Compound; Space group; System; Functional; Remark; Result
Ge-I; -; Br on a lattice site, N_defect = 1e20 cm^-3, charge state +1, free-carrier scattering omitted; r²SCAN + T-matrix and Boltzmann transport; "this method missed its lab check on dopants that give free carriers; rough, as its electronic state depends on the k-points; rough, as an atom is too loosely held to be harmonic"; "lattice thermal conductivity at 300 K (with only the defect's mass change) 60.2 W/(m K); lattice thermal conductivity at 300 K (with only the defect's force-constant change) 28.3 W/(m K)"
beta-SiC; -; O dopant on a C site, q = +1, S = 1/2, n_def = 1 × 10²⁰ cm⁻³, no scattering by free electrons or holes; HSE06 (partly with r²SCAN force constants) + T-matrix and Boltzmann transport; "the same calculation in r2SCAN missed its lab check on dopants that give free carriers; the defect's scattering is probably a little low; leaves out scattering by the defect's spin or reorientation"; lattice thermal conductivity at 300 K (with only the defect's force-constant change) 263 W/(m K)
BN; F-43m; In on B's site, neutral, 1e20 defects/cm³; PBEsol (partly with r²SCAN force constants) + T-matrix and Boltzmann transport; "the same calculation in r2SCAN missed its lab check; from a small supercell, whose images affect the defect strongly"; "lattice thermal conductivity at 300 K (with only the defect's mass change) 337 W/(m K); lattice thermal conductivity at 300 K (with only the defect's force-constant change) 450 W/(m K)"
wurtzite AlN; P63mc; Er on Al's site, neutral, 1e20 defects/cm³, averaged over directions; r²SCAN + T-matrix and Boltzmann transport; this method missed its lab check; "lattice thermal conductivity at 300 K (free paths limited by boundaries to 20 nm) 29.1 W/(m K); lattice thermal conductivity at 300 K (free paths limited by boundaries to 100 nm) 58.7 W/(m K); lattice thermal conductivity at 300 K (free paths limited by boundaries to 1000 nm) 84.5 W/(m K)"
cubic GaAs; -; -; r²SCAN + Boltzmann transport (3- and 4-phonon and isotope scattering); only informally compared with measurements; "lattice thermal conductivity at 300 K (free paths limited by boundaries to 20 nm) 7.18 W/(m K); lattice thermal conductivity at 300 K (free paths limited by boundaries to 100 nm) 16.6 W/(m K); lattice thermal conductivity at 300 K (free paths limited by boundaries to 1000 nm) 31.3 W/(m K)"
cubic C; Fd-3m; Y on a lattice site, neutral charge state with 1 unpaired electron; r²SCAN + T-matrix and Boltzmann transport; "this method missed its lab check; leaves out scattering by the defect's spin or reorientation; rough, as it's largely extrapolated to long waves; rough, as a distortion around the defect is nearly unstable"; lattice thermal conductivity at 300 K (1e21 defects/cm³) 56.7 W/(m K)
c-Si; -; Y on a lattice site, defect charge -1, Y in a relaxed off-site position, scattering by free carriers excluded; PBEsol (partly with r²SCAN force constants) + T-matrix and Boltzmann transport; "the same calculation in r2SCAN missed its lab check on dopants that give free carriers; from a small supercell, whose images affect the defect strongly; rough, as it relaxed to another structure than r2SCAN's; that move may be an artifact of one k-point; rough, as its distortion may be an artifact of one k-point"; "lattice thermal conductivity at 300 K (1e17 defects/cm³) 129 W/(m K); lattice thermal conductivity at 300 K (1e18 defects/cm³) 117 W/(m K); lattice thermal conductivity at 300 K (1e19 defects/cm³) 84.0 W/(m K); lattice thermal conductivity at 300 K (1e20 defects/cm³) 38.1 W/(m K)"
zinc-blende BP; -; As at an interstitial site, N_defect = 1e20 cm^-3, charge state -1, free-carrier scattering omitted; r²SCAN + T-matrix and Boltzmann transport; this method missed its lab check on dopants that give free carriers; lattice thermal conductivity at 300 K (with only the defect's force-constant change, as if it had no mass) 198 W/(m K)
ZnInGaO4; R3m; W on Zn's site, ordered model, charge +4, no free-carrier scattering, 1e20 defects/cm³; PBEsol (partly with r²SCAN force constants) + T-matrix and Boltzmann transport; "the same calculation in r2SCAN missed its lab check on dopants that give free carriers; the defect's scattering is probably a little low; the real, disordered material conducts heat much less well"; "lattice thermal conductivity at 300 K (perpendicular to c) 15.2 W/(m K); lattice thermal conductivity at 300 K (along c) 12.5 W/(m K)"
rock-salt MgO; -; Zn at an interstitial site, N_defect = 1e20 cm^-3, charge state +2, free-carrier scattering omitted; PBEsol (partly with r²SCAN force constants) + T-matrix and Boltzmann transport; "the same calculation in r2SCAN missed its lab check on dopants that give free carriers; the defect's scattering is probably a little low"; lattice thermal conductivity at 300 K (with only the defect's force-constant change, as if it had no mass) 32.1 W/(m K)
monoclinic HfO2; -; F dopant on an O site, 3-fold O site, q = +1, 1e20 cm⁻³ defects, no phonon-carrier scattering, a < b < c setting; r²SCAN + T-matrix and Boltzmann transport; "this method missed its lab check on dopants that give free carriers; the defect's scattering is probably a little low; the host's anharmonic force constants fit less well than usual"; "lattice thermal conductivity at 300 K (along a) 12.7 W/(m K); lattice thermal conductivity at 300 K (along b) 14.1 W/(m K); lattice thermal conductivity at 300 K (perpendicular to a and b) 10.8 W/(m K)"
cubic BAs; F-43m; Fe dopant on a B site, neutral charge state with 1 unpaired electron; r²SCAN + T-matrix and Boltzmann transport; "this method missed its lab check; leaves out scattering by the defect's spin or reorientation; rough, as it's largely extrapolated to long waves; rough, as its spin state depends on the k-points"; lattice thermal conductivity at 300 K (1e21 defects/cm³) 14.3 W/(m K)